Computed values

Pbcn CaNb2O6(100) on Cmc2_1 Ge2ON2(110), coincidence cell 2
functional: r2SCAN+rVV10 with HSE06 band edges
valence-band edge of the film above that of the substrate: -0.350 eV
conduction-band edge of the film above that of the substrate: 0.477 eV